Task: estimate the DFT-PBEsol result for strontium cadmium silicide (SrCd2Si2) (I4/mmm).
Answer: V/N 21.8 Å3/atom

Q: What does PET-OMAD-S (machine-learned potential) give for intermetallic WRu (Pmma)?
A: The V/N is 14.5 Å3/atom.